Simulation summary

We ran r2SCAN on a H interstitial in Ti₅O₂ [C2/c, #15] and found that its interstitial hydrogen binding energy is 0.53 eV, its volume occupied by a single inserted H atom is 0.7 Å³ and its Δμ_tot of the cell upon incorporation of a single H atom is 0.00 μB.

When a H interstitial in Nb₃Si [I4̄, #82] is calculated with r2SCAN, the interstitial hydrogen binding energy is 0.55 eV, the volume occupied by a single inserted H atom is 2.8 Å³ and the Δμ_tot of the cell upon incorporation of a single H atom is 0.00 μB.

When interstitial H in La3Co2Ga3 [C2/m] is calculated with r2SCAN, the interstitial hydrogen binding energy is 0.42 eV, the volume occupied by a single inserted H atom is 5.5 Å³ and the Δμ_tot of the cell upon incorporation of a single H atom is 0.75 μB.

We ran r2SCAN on a H interstitial in Gd₃Cu₂ZnSb₄ [I4̄2d, #122] and found that its interstitial hydrogen binding energy is -0.51 eV, its volume occupied by a single inserted H atom is 10.0 Å³ and its Δμ_tot of the cell upon incorporation of a single H atom is -0.36 μB.

When interstitial H in Nb5Ge [Cmmm] is calculated with r2SCAN (remark: in a cell of 12 atoms), the interstitial hydrogen binding energy is 0.45 eV and the volume occupied by a single inserted H atom is 3.0 Å³.

When interstitial H in hcp Co [P63/mmc] is calculated with r2SCAN, the interstitial hydrogen binding energy is -0.05 eV, the volume occupied by a single inserted H atom is 3.6 Å³, the Δμ_tot of the cell upon incorporation of a single H atom is 0.39 μB and the decrease in total magnetic moment on adding one H atom is -0.39 μB.

When interstitial H in Zr3N4 [Pnma] is calculated with r2SCAN (remark: may include the filling of a band), the interstitial hydrogen binding energy is -0.73 eV.

We ran r2SCAN on a H interstitial in MnFe₆Co₅ [Cmmm, #65] and found that its interstitial hydrogen binding energy is -0.31 eV and its volume occupied by a single inserted H atom is 1.8 Å³.

When a H interstitial in Mn₄Ni₁₅Ga [P4/mmm, #123] is calculated with r2SCAN, the interstitial hydrogen binding energy is 0.15 eV, the volume occupied by a single inserted H atom is 2.2 Å³, the Δμ_tot of the cell upon incorporation of a single H atom is -0.40 μB and the decrease in total magnetic moment on adding one H atom is 0.40 μB.

When a H interstitial in Pr₇Ni₃ [P6₃mc, #186] is calculated with BEEF-vdW (remark: 4f moments left out), the interstitial hydrogen binding energy is 0.55 eV, the volume occupied by a single inserted H atom is 5.3 Å³ and the Δμ_tot of the cell upon incorporation of a single H atom is 0.00 μB.

When a H interstitial in Sr₂AuGe₂ [C2/m, #12] is calculated with r2SCAN, the interstitial hydrogen binding energy is 0.10 eV, the volume occupied by a single inserted H atom is -1.3 Å³ and the Δμ_tot of the cell upon incorporation of a single H atom is 0.00 μB.

We ran r²SCAN+rVV10 on a H interstitial in ordered Hg₀.₇₅Cd₀.₂₅Te [P4̄3m, #215] and found that its interstitial hydrogen binding energy is -1.48 eV, its volume occupied by a single inserted H atom is 26.4 Å³ and its Δμ_tot of the cell upon incorporation of a single H atom is 0.00 μB.

When a H interstitial in tantalum tetratelluride [P4/ncc, #130] is calculated with r²SCAN+rVV10, the interstitial hydrogen binding energy is -0.97 eV, the volume occupied by a single inserted H atom is 12.3 Å³ and the Δμ_tot of the cell upon incorporation of a single H atom is 0.00 μB.

We ran r2SCAN on a H interstitial in Pd₃Bi₂P [Cmc2₁, #36] and found that its interstitial hydrogen binding energy is -0.48 eV, its volume occupied by a single inserted H atom is 28.4 Å³ and its Δμ_tot of the cell upon incorporation of a single H atom is 0.00 μB.

When a H interstitial in Cu₂Zn [P3̄m1, #164] is calculated with r2SCAN, the interstitial hydrogen binding energy is -0.34 eV, the volume occupied by a single inserted H atom is 3.0 Å³ and the Δμ_tot of the cell upon incorporation of a single H atom is 0.00 μB.

We ran r2SCAN on a H interstitial in Ti₂InN [P6₃/mmc, #194] and found that its interstitial hydrogen binding energy is -0.32 eV, its volume occupied by a single inserted H atom is 2.4 Å³ and its Δμ_tot of the cell upon incorporation of a single H atom is 0.00 μB.

When a H interstitial in ordered Hg₀.₇₅Zn₀.₂₅Se [I4̄2m, #121] is calculated with r²SCAN+rVV10, the interstitial hydrogen binding energy is -1.03 eV, the volume occupied by a single inserted H atom is 21.4 Å³ and the Δμ_tot of the cell upon incorporation of a single H atom is 0.00 μB.

We ran r2SCAN on a H interstitial in LuBiO₂ [R3̄m, #166] and found that its interstitial hydrogen binding energy is -1.07 eV, its volume occupied by a single inserted H atom is 10.3 Å³ and its Δμ_tot of the cell upon incorporation of a single H atom is 0.00 μB.

We ran r2SCAN on interstitial H in Ba3Zr2O7 [I4/mmm] (remark: may include the filling of a band) and found that its interstitial hydrogen binding energy is -2.11 eV.

We ran r2SCAN on a H interstitial in Gd₂ZrO₅ [Cmcm, #63] and found that its interstitial hydrogen binding energy is -1.65 eV, its volume occupied by a single inserted H atom is -1.3 Å³ and its Δμ_tot of the cell upon incorporation of a single H atom is 1 μB.

We ran r2SCAN on a H interstitial in TiOsP [P6̄2m, #189] (remark: in a cell of 18 atoms) and found that its interstitial hydrogen binding energy is -0.47 eV and its volume occupied by a single inserted H atom is 5.1 Å³.

When a H interstitial in Y₂GaAs [Cmcm, #63] is calculated with r²SCAN+rVV10, the interstitial hydrogen binding energy is 0.36 eV, the volume occupied by a single inserted H atom is 0.2 Å³ and the Δμ_tot of the cell upon incorporation of a single H atom is 0.00 μB.

We ran r²SCAN+rVV10 on interstitial H in InTe5 [Cm] and found that its interstitial hydrogen binding energy is -0.23 eV, its volume occupied by a single inserted H atom is 16.7 Å³ and its Δμ_tot of the cell upon incorporation of a single H atom is 0.00 μB.

When interstitial H in CaAl2O4 [P21/c] is calculated with r2SCAN, the interstitial hydrogen binding energy is -2.36 eV, the volume occupied by a single inserted H atom is 1.7 Å³ and the Δμ_tot of the cell upon incorporation of a single H atom is 1 μB.

We ran r2SCAN on a H interstitial in KAg₃Mn(CN)₆ [P312, #149] and found that its interstitial hydrogen binding energy is -1.50 eV, its volume occupied by a single inserted H atom is -6.4 Å³ and its Δμ_tot of the cell upon incorporation of a single H atom is 1 μB.

We ran r2SCAN on a H interstitial in MoAl₅ [P6₃22, #182] and found that its interstitial hydrogen binding energy is -0.60 eV, its volume occupied by a single inserted H atom is 2.9 Å³ and its Δμ_tot of the cell upon incorporation of a single H atom is 0.00 μB.

We ran r2SCAN on a H interstitial in SmPt₄Al₆ [P6̄m2, #187] (remark: 4f moments left out) and found that its interstitial hydrogen binding energy is -0.37 eV, its volume occupied by a single inserted H atom is 2.9 Å³ and its Δμ_tot of the cell upon incorporation of a single H atom is 0.00 μB.

When a H interstitial in Ba₂Zn₂P₃ [C2/m, #12] is calculated with r²SCAN+rVV10 (remark: in a cell of 28 atoms, may include the filling of a band), the interstitial hydrogen binding energy is -0.57 eV.

When interstitial H in Sc2ZrN3 [Immm] is calculated with r2SCAN, the interstitial hydrogen binding energy is -1.59 eV, the volume occupied by a single inserted H atom is 2.9 Å³ and the Δμ_tot of the cell upon incorporation of a single H atom is 0.00 μB.

When interstitial H in SrNi10Sb6 [Pnma] is calculated with r2SCAN, the interstitial hydrogen binding energy is -0.17 eV, the volume occupied by a single inserted H atom is 3.9 Å³ and the Δμ_tot of the cell upon incorporation of a single H atom is 0.00 μB.

When a H interstitial in TaV₂C₂ [R3̄m, #166] is calculated with r2SCAN (remark: in a cell of 15 atoms), the interstitial hydrogen binding energy is 0.28 eV and the volume occupied by a single inserted H atom is 2.2 Å³.

We ran r2SCAN on a H interstitial in Fe₆CoSi [P4/mmm, #123] and found that its interstitial hydrogen binding energy is -0.49 eV and its volume occupied by a single inserted H atom is 3.4 Å³.